{"compound": "free-standing (100) slab of polar orthorhombic (Pca21) HfO2 with 6 cation layers", "system": "polar axis c, 1×2 cell, bare, doped with 1 Al for Hf and 1 F for O per 51 Å² cell, dopants in the middle layers", "method": "r2SCAN+rVV10", "remark": "not checked against measurements; the doped film is only metastable", "shortest distance from Al to F [Å]": 1.96, "mean change in the bond vectors far from the dopants [Å]": 0.14}